{"compound": "La4Cu3Ge", "space_group": "Pmm2", "method": "PET-MAD-S 1.6 (machine-learned potential)", "volume per atom [Å^3/atom]": 25}
{"compound": "α′-Ag₃In", "space_group": "Pm-3m, cubic", "method": "rMGGAC", "density of states within about 0.2 eV of the Fermi energy [states/eV per atom]": 0.288, "Fermi-surface average of v_F [10⁵ m/s]": 12.65}
{"compound": "cubic ordered Cd₀.₇₅Zn₀.₂₅S", "space_group": "P-43m, cubic", "method": "DFT (r2SCAN)", "maximum zone-centre phonon frequency ω_max of the modelled cell [cm^-1]": 299.1}
{"compound": "Mg6HgO7", "space_group": "R-3m", "method": "PET-MAD-S 1.6 (machine-learned potential)", "remark": "without LO-TO splitting", "highest-frequency Γ mode without LO–TO splitting [cm^-1]": 667}